When the etch step H2O2(g) → H2O (near the surface, with no covalent bond to it) + O (on its neighbour Si), with the surface's Si-Si parted (the first reaction of H2O2 near the C-Si dimer bond of (*Si)2(*SiH)CH; C in place of the reacting Si atom) on Si(100)-(2×1):H with one H on each dimer atom (1.18 nm² supercell) is calculated with HSE06-D3(BJ)//r2SCAN+rVV10 (remark: r2SCAN+rVV10 missed its lab check on barriers; another bond may react more easily), the E<sub>a</sub> from the adsorbed state is 0.95 eV, the energy of the transition state relative to the isolated reactants is 0.61 eV, the activation energy of the reverse reaction is 2.51 eV and the overall barrier (largest rise from any state to a later one) is 0.95 eV.
When the etch step (*O)3Si(OH) + H3PO4(g) → (*O)2Si(OH)(OPO(OH)2) + *OH (H3PO4 breaking the Si-O back bond) on α-cristobalite SiO<sub>2</sub>(101) slab terminated by 4.9 single Si–OH groups per nm² of surface (cell area 1.63 nm²) is calculated with HSE06-D3(BJ)//r2SCAN+rVV10 with a ωB97M-V cluster correction (remark: r2SCAN+rVV10 missed its lab check on barriers), the E<sub>a</sub> (from the adsorbed state) is 1.30 eV, the E(TS) − E(separated reactants) is -0.04 eV, the reverse barrier height is 0.09 eV and the overall energy barrier (largest rise from any state to a later one) is 1.30 eV.